Computed values

crystal	symmetry	case	method	remark	result
organosilicate glass (SiCOH) with one methyl group to three Si (modelled as Si30C10O55H30)	-	reaction Si-O + HCl → Si-Cl + H-O of one molecule with one Si-O bond, at one 1.63 Å bond picked as typical, with the attacked Si bonded to 3 O and 1 C, and the leaving O to 2 Si at an angle of 144° to the bond	PBE0-D3(BJ) on r2SCAN+rVV10 geometries	not checked against measurements; the glass is a bond-switching model	encounter complex energy relative to the infinitely separated molecule and glass 0.31 eV
the aqueous cleavage of the Si-C bond of Si(OH)F2-CH3 (a cluster model of a low-k organosilicate) by OH⁻	-	3 further explicit waters, etchant at 1 mol/L, associative path	ωB97M-V/SMD//B3LYP-D4	this method missed its lab check	Gibbs free energy barrier at 25 °C (largest rise from the reactants or any preceding minimum) 151.3 kJ mol⁻¹; log10 of the per-bond transition state theory rate in s⁻¹ at 25 °C in 1 M etchant -13.7; log_10 of the per-bond second-order Eyring rate constant (M⁻¹ s⁻¹) at 25 °C in the dilute limit -8.6
O-doped Σ5 (310)[001] symmetric tilt grain boundary in fcc Rh	-	interstitial dopant, areal concentration 1.09×10¹⁸ m⁻²	LAK + Landauer transport	the same calculation in r2SCAN missed its lab check on pure metals' clean boundaries; may not be converged	segregation-induced change in GB specific resistance 0.008 fΩ m²; areal resistance 0.510 fΩ m²; mean electron reflectivity 54.9 %; specific Landauer conductance (per unit area) 1.075 ×10¹⁵ S/m²
acetylacetone (enol) adsorbed on Si(111), with one H on each top Si atom	-	coverage 0.87 × 10¹⁴ cm⁻², molecular state	ωB97M-V//r2SCAN+rVV10	not checked against measurements; at best metastable, as a reacted form is lower in r2SCAN+rVV10	E_ad (negative values indicate attraction to the surface) -0.43 eV
a single Ru adatom on Ru(0001) with Si in a quarter of its top layer	-	-	transition-state theory on r2SCAN+rVV10 with PBEsol's prefactor	not checked against measurements; the slab's magnetism may be an artefact; the added element's arrangement is assumed	jump rate per path along the easiest diffusion direction at 25 °C 0.00031 s⁻¹; jump rate per path along the easiest diffusion direction at 100 °C 0.53 s⁻¹; jump rate per path along the easiest diffusion direction at 250 °C 2600 s⁻¹; jump rate per path along the easiest diffusion direction at 400 °C 280000 s⁻¹
a-In-Zn-O (cation ratio In:Zn = 1:2)	-	48 Zn atoms, non-defective cell, melt-quench realization 1	r²SCAN	such values missed their lab check; a learned potential made the glass	⁶⁷Zn C_Q magnitude averaged over all sites 20.0 MHz; mean zinc-67 quadrupolar coupling magnitude C_Q for the 39 atoms with 4 oxygen nearest neighbours 19.7 MHz; mean zinc-67 quadrupolar coupling magnitude C_Q for the 8 atoms with 5 oxygen nearest neighbours 16.6 MHz
non-crystalline SiO2 with free OH at an areal density of 1.4 nm⁻²	-	etch step (*O)3SiF + HCl(g) → (*O)2SiClF + *OH (HCl breaking the Si-O back bond), Si site, starting coordination 1 F (1.58 Å) + 3 O (1.63, 1.63, 1.65 Å), rupture of the 1.65 Å bond, lateral cell area 1.45 nm²	r2SCAN+rVV10	one patch of a glass that a learned potential made; one site of one small amorphous model; other bonds change too; the surface is metastable, as it has a lower form	ZPE correction to the activation energy from the adsorbed state 0.02 eV; ZPE correction to the transition-state energy relative to the separated reactants 0.08 eV; zero-point energy correction to the reaction energy relative to the separated reactants 0.13 eV
a single Ag adatom on bare AlN(10-10)	-	-	transition-state theory on r2SCAN+rVV10	this method missed its lab check on barriers	jump rate per path along the easiest diffusion direction at 25 °C 8.6e+07 s⁻¹; jump rate per path along the easiest diffusion direction at 100 °C 6.5e+08 s⁻¹; jump rate per path along the easiest diffusion direction at 250 °C 6.5e+09 s⁻¹; jump rate per path along the easiest diffusion direction at 400 °C 2.3e+10 s⁻¹
clean (111) facet of Cu	-	reaction C5H9O2* + H2O → tBuCOOH + OH* at a full inhibitor layer of pivalic acid (bound by tBuCOOH → C5H9O2* + ½ H2; 3.4 per nm²), 1.48 nm² of surface per supercell	r2SCAN+rVV10	-	d_TS(H–O) of the bond formed in the reaction 1.22 Å; O–H separation at the saddle point for the bond that breaks 1.18 Å; O-Cu interatomic distance at the TS geometry (shorter of two bonds broken in the reaction) 2.04 Å; longer of the two scissile O–Cu bond lengths in the TS geometry 3.40 Å; minimum possible magnitude of the transition state's imaginary frequency 308 cm-1; zero-point energy correction to the transition-state energy relative to the separated reactants -0.04 eV
gaseous SiF3(OSiH3)⁻	-	doublet, anion of: trifluoro(siloxy)silane	ωB97X-D3(BJ)	the ion is at best metastable	zero-point energy 1.020 eV
one K atom on free-standing monolayer 1H-MoS2 with a 21.8° tilt boundary of pentagons and heptagons, with S-S bonds	-	-	HSE06+rVV10 on r2SCAN+rVV10 geometries	not checked against measurements; assumes that the spin changes freely	cross-layer diffusion barrier starting at the landing site 6.83 eV
amorphous In-Ga-Zn oxide (In:Ga:Zn = 1:3:2)	-	O atom (bonded to 1 In, 2 Ga and 1 Zn at 1.86 to 2.26 Å), defect-free, quenched sample 3	HSE06 on r2SCAN geometries	such values missed their lab check; a learned potential made the glass	oxygen-17 quadrupolar coupling C_Q -2.77 MHz
hydroxylated monoclinic ZrO2(-111), with 4.5 bridging OH per nm²	-	surface Zr atom (bonded to 6 O, and to N of the adsorbate; 1.5 Å below the adsorbate-free surface's top heavy atom) beside the adsorbed product of the step O-Zr(NMe2)3* + H2O → O-Zr(NMe2)2(OH)* + HNMe2 (earlier: Zr(NMe2)4 binds at O-H and loses NMe2 as HNMe2), coverage 0.75 per nm²	HSE06 ΔSCF on r2SCAN+rVV10 geometries	its lab check passed, but had no case like this; the product may have lower forms; less sure for a transition metal in a compound	Zr 3d5/2 binding energy shift relative to the substrate peak -0.07 eV
wurtzite Al0.67Sc0.33N with Y on 8.33% of the cation sites	-	(0001) film at 0% biaxial strain, one quasi-random Al28Sc16Y4N48 cell	r2SCAN+rVV10	the same calculation in HSE06 missed its lab check	theoretical band gap (counting any defect levels) 3.49 eV
amorphous indium gallium zinc oxide with an atomic ratio of In:Ga:Zn = 3:1:1	-	O atom (neighbours Zn at 2.02 Å (which has 4 O), In at 2.10 Å (5 O), In at 2.32 Å (6 O), In at 2.57 Å (7 O); 2.91 Å from the defect) at an O vacancy (charge +1; the missing O was bonded to 2 In and 1 Ga; nearest metals Ga at 1.9 Å, In at 2.2 Å, In at 2.6 Å, In at 3.5 Å and In at 3.7 Å)	HSE06 on r2SCAN geometries	a learned potential made the glass; it may ionize in a larger cell; this form is never the stable one in HSE06	s-projected atomic spin population (PAW sphere) 0.007 electrons; l = 1 projected spin population in the atom's PAW augmentation sphere 0.031 electrons
rutile SnO2	P42/mnm	vacancy of Sn, charge -3, spin 1/2, about C1 symmetry, nucleus: Sn with 6 O at 1.94 to 2.10 Å, 4.74 Å from the atom with the most spin	HSE	the isotropic part lacks core polarization	Fermi contact term of the ¹¹⁹Sn hyperfine interaction 12.5 MHz; anisotropic part (A∥ − a)/2 of the ¹¹⁹Sn hyperfine interaction -1.06 MHz
β-phase Si3N4(0001) with surface group densities of 6.0 nm⁻² (NH2) and 6.0 nm⁻² (NH)	-	reaction N-H* + MoF6 → N-MoF5* + HF (first ligand exchange), slab model with a 1.50 nm² lateral cell	HSE06-D3(BJ)//r2SCAN+rVV10 with a ωB97M-V cluster correction	r2SCAN+rVV10 missed its lab check on barriers; a lower path may exist	ΔE‡ (from the adsorbed state) 1.36 eV; energy of the transition state above the separated reactants 0.29 eV; ΔE‡_overall, largest rise from any state to a subsequent one, desorption step included 1.36 eV
free pair of neutral gallium and barium atoms	-	lowest-lying state found, measured from the free-atom dissociation limit	scalar-relativistic MP2	not checked against measurements	interaction energy at a separation of 2.6 Å -0.012 eV
POF⁻ + O dissociation channel of electron attachment to an isolated PO2F molecule	-	-	r2SCAN-D4//ωB97X-D3(BJ)	not checked against measurements	thermochemical onset at 0 K 3.98 eV
gaseous Co(MeCp)H	-	name: hydrido(methylcyclopentadienyl)cobalt	binary-encounter-Bethe (BEB) theory on Hartree-Fock orbitals with an ωB97M-V threshold	not checked against measurements; its ionization threshold is unsure; Hartree-Fock's electronic state may differ from DFT's	peak electron-impact TICS 16.2 Å²; E(σ_max) for electron-impact ionization 77 eV
dissociation of adsorbed Ti(C2H4)Cl3 into adsorbed TiCl3 and C2H4 on the Al-terminated Al3Ti(110) surface	-	-	rev-vdW-DF2	-	Ti–C distance in the transition state, breaking bond 3.80 Å; magnitude of the imaginary frequency at the transition state in the rigid-slab approximation 65 cm-1; net charge on the adsorbate at the saddle point (Bader partitioning) -2.34 e; zero-point energy contribution to the forward activation barrier -0.02 eV
dissociative (e,2e) ionization of gas-phase AgCl(N2) to N2⁺ and neutral AgCl	-	-	r2SCAN-D4//ωB97X-D3(BJ)	not checked against measurements	thermochemical onset at 0 K 16.25 eV
gallium nitride	-	Ca_Ga-H_i complex, charge 0, Cs symmetry, local vibrational mode: the 2nd highest of 4, a bend or wag of H across its bond to N	RPBE at r2SCAN's lattice	-	wave number within the harmonic approximation 1056 cm-1
gaseous RuBr(CO)2	-	name: bromodicarbonylruthenium	ωB97M-V//ωB97X-D3(BJ)	not checked against measurements	vertical IP 9.29 eV; adiabatic ionization energy (AIE) 8.58 eV; vertical first electron affinity 2.38 eV; anion vertical electron detachment energy (VEDE) 2.81 eV